Computed values

Task: estimate the r2SCAN meta-GGA result for W5Ti3 (Pm).
Answer: formation energy per atom 0.07 eV atom⁻¹

Task: estimate the r2SCAN meta-GGA result for InAl2GaBAs5 (Cm) (+3% biaxial strain in the (001) plane, other dimensions held) (remark: without LO-TO splitting).
Answer: top zone-centre optical mode 556 cm⁻¹

Q: What does DFT (PBEsol) give for K₂ScH₅ (P4/mmm) (lattice parameters set to K₂AlH₅ values)?
A: The lowest zone-center optical phonon frequency (negative if imaginary) is -464.4 cm⁻¹, the relative permittivity ε_r (electronic contribution, averaged over directions) is 3.428, the directionally averaged long-wavelength refractive index is 1.852 and the optical anisotropy Δn (n_e − n_o) is 0.209.

Task: estimate the HSE06 hybrid DFT result for ZnIn₃PTe₃Se (P1).
Answer: formation energy per atom -0.51 eV atom⁻¹

Q: What does DFT (PBEsol) give for TiNi₂Si (Fm3̄m) (remark: without LO-TO splitting)?
A: The top zone-centre optical mode is 306 cm⁻¹.

Task: estimate the SevenNet-0 (machine-learned potential) result for ScInAu2O6 (P2/m).
Answer: formation energy per atom -1.34 eV atom⁻¹

Task: estimate the HSE06 hybrid DFT result for Mo5Si (Cmmm).
Answer: formation energy per atom -0.04 eV atom⁻¹

Q: What does r2SCAN+rVV10 give for MoSTe (Cm) (uniaxial strain ε = +3% along [010])?
A: The calculated minimum direct energy gap is 1.141 eV.

Q: What does AM05 give for ordered In₀.₅Al₀.₅Au (P4/mmm)?
A: The formation energy per atom is -0.12 eV atom⁻¹.

Q: What does HSE06 hybrid DFT give for NbNi₃ (Fmmm)?
A: The calculated energy band gap is 0.00 eV.

Q: What does DFT (PBEsol) give for KHS (potassium bisulfide) (R3m)?
A: The low-frequency dielectric constant is 6.2.

Q: What does HSE06 hybrid DFT give for Nb2Ti2CN (Pm)?
A: The density of states N(E) averaged over approximately E_F ± 0.2 eV is 0.352 states/eV per atom.